monoclinic hafnium oxide, Hf$_{i}$, in its lowest form at each charge; HSEsol (remark: a doubtful state; not checked against measurements); relaxation volume (charge +4, Fermi level at the valence band top): 17.0 Å³; relaxation volume (charge +4, Fermi level at the conduction band bottom): 24.3 Å³; slope of the formation energy with tensile biaxial strain in the (001) plane (charge +4, Fermi level at the valence band top): -243 meV/%; slope of the formation energy with tensile strain under uniaxial stress along [100] (charge +4, Fermi level at the valence band top): 10 meV/%
OAc neutral loss (Ni(OAc)$_{2}$⁻ → Ni(OAc)⁻, gas phase); ωB97M-V//ωB97X-D3(BJ) (remark: not checked against measurements; a ground state's spin is unsure); dissociation energy at 0 K: 5.13 eV
SiC (F-43m), Te on Si's site at the intrinsic stacking fault on (111), charge 0; HSE06 on r2SCAN geometries (VASP) (remark: not checked against measurements; the charge may not stay on the guest; a lower structure may be missing); segregation energy (on the site nearest the fault plane, negative if bound): 0.844 eV; segregation energy (on the lowest site near the fault, negative if bound): 0.302 eV
TiN(111) with a complete O monolayer at the would-be N positions and 1/3 ML of H bound to O, C atom (in C2H7N, which has no bond to the surface; bonded to 3 H and N; one of 2 alike) of reacted Sn(NMe2)4 (split into C6H20N3Sn (with H2 from the slab, with no bond to the surface) and C2H7N (with H from the slab, with no bond to the surface)), coverage 1.08 per nm²; r2SCAN+rVV10 (remark: an idealized termination; other products may be lower); shortest bond length C-H: 1.09 Å; longest bond length C-H: 1.10 Å; bond length C-N: 1.46 Å; height above the adsorbate-free surface's top heavy atom: 2.8 Å
gaseous Mo(NtBu)Cl2⁺, doublet, cation of: (tert-butylimido)dichloromolybdenum; ωB97X-D3(BJ); Hirshfeld charge on the Mo atom: 0.87 e; Hirshfeld charge on the tert-butylimido ligand: 0.22 e; Hirshfeld charge on each Cl atom: -0.04 e; Hirshfeld spin population on the Mo atom: 0.98; Hirshfeld spin population on the tert-butylimido ligand: -0.07; Hirshfeld spin population on each Cl atom: 0.05
adsorbed hydrogen atom on a ruthenium (10$\bar{1}$5) surface already bearing 1.8 acetylacetonate groups per square nanometer, 1.69 nm² cell, acac: acetylacetonate; optB88-vdW//rev-vdW-DF2 (remark: the same calculation in rev-vdW-DF2 missed its lab check on clean surfaces; the clean surface's cell may differ in width); change in adsorption energy from the clean surface (positive if weaker): 0.05 eV
polar orthorhombic (Pca21) Hf0.5Zr0.5O2 with Y on 6.25% of the cation sites, Ge on 3.12% of the cation sites and compensating vacancies on 1.56% of the O sites, stress-free, one quasi-random Zr15Hf14Y2GeO63 cell, uniform polarization reversal with oxygen crossing the cation planes, through Pbcm; HSE06 on r2SCAN+rVV10 geometries; calculated band gap (at the transition state): 5.0 eV
hydrogenated a-SiC containing 42 atom % H (Si$_{40}$C$_{44}$H$_{60}$ supercell), one triplet O2 molecule; transition-state theory on rev-vdW-DF2 on r2SCAN+rVV10 geometries (remark: not checked against measurements; the glass is a bond-switching model; the search can miss sites where the gas takes an electron or reacts; uncertain by an order of magnitude or more; a real film may be far more permeable; in some cells the gas is partly an ion, which semilocal DFT favours, or another electronic state may be lower); log10 of the permeability in mol/(m s Pa) (dilute gas, 25 °C, median over 5 cells): -41.3; log10 of the permeability in mol/(m s Pa) (dilute gas, 200 °C, median over 5 cells): -31.8; log10 of the permeability in mol/(m s Pa) (dilute gas, 400 °C, median over 5 cells): -26.9
amorphous 4:1:1 indium-gallium-zinc oxide, In atom (bonded to 5 O; to 6 O without the defect; 2.65 Å from the defect) at an O vacancy (charge +2; the missing O was bonded to 3 In and 1 Zn; nearest metals In at 2.4 Å, In at 2.6 Å, Zn at 2.6 Å, In at 2.7 Å and In at 3.3 Å); r2SCAN meta-GGA (remark: such values missed their lab check, which had only other elements; a learned potential made the glass); quadrupole coupling C_Q of ¹¹⁵In: 226 MHz; field-gradient asymmetry η: 0.88
an extra Ir atom in amorphous Ru70Ta30, relaxed from the largest voids, mean over sites; PBEsol on r2SCAN geometries (remark: not checked against measurements; a learned potential made the glass); solution energy (against bulk Ir): -0.38 eV; solution energy at the easiest hop's saddle (against bulk Ir): 1.63 eV
α-cristobalite SiO$_{2}$(101) with 4.9 Q³ silanols/nm², C atom (in C7H12HfNS; bonded to H, 2 C and Hf; one of 5 alike) of the adsorbed product of the step O-Hf(C5H5)(NMe2)2* + H2S → O-Hf(C5H5)(NMe2)(SH)* + HNMe2 (earlier: HfCp(NMe2)3 binds at O-H and loses NMe2 as HNMe2), coverage 0.61 per nm²; HSE06 ΔSCF on r2SCAN+rVV10 geometries (remark: its lab check passed, but had no case like this; the product may have lower forms); core-level C 1s binding energy (from the vacuum level of the adsorbate-free surface, calibrated to one measured line): 290.47 eV
free-standing (010) slab of polar orthorhombic (Pca21) Hf$_{0.5}$Zr$_{0.5}$O$_{2}$ with 6 cation layers, polar axis c, Hf and Zr in alternate planes, with 4 H2O taken up on each face per 27 Å² cell; r2SCAN+rVV10 (remark: not checked against measurements); effective coordination number in cation layer 1 (counted from the surface, mean of both faces): 6.8; effective coordination number in cation layer 2 (counted from the surface, mean of both faces): 6.8; effective coordination number in cation layer 3 (counted from the surface, mean of both faces): 6.8